Compound & Symmetry & Method & Reciprocal of the direction-averaged inverse hole effective mass [m0] & Median ħω of optical transitions [eV] \\
\hline
Ca2SrTeN4 & Pmn21 & r²SCAN & 1.951 & 6.604 \\